Computed values

Task: estimate the r2SCAN+rVV10 result for a surface Ga atom (bonded to 5 O; 4.4 Å below the adsorbate-free surface's top heavy atom) beside reacted SiH2I2 (split into SiH2 (on O), I (on Zn) and I (on In)) on amorphous InGaZnO4 with 6.9 OH groups/nm² (coverage 0.86 per nm²) (remark: one small patch, and a learned potential made the glass; the surface is metastable, as it has a lower form; other products may be lower).
Answer: min. Ga-O bond distance 1.86 Å and maximum Ga–O bond length 1.99 Å

Q: What does r2SCAN+rVV10 give for a surface Ga atom (bonded to 6 O; 3.2 Å below the surface's top heavy atom; one of 4 alike) of hydroxylated β-Ga2O3(010), with 5.8 terminal OH and 5.8 bridging OH per nm²?
A: The min. Ga-O bond distance is 1.93 Å and the maximum Ga–O bond length is 2.09 Å.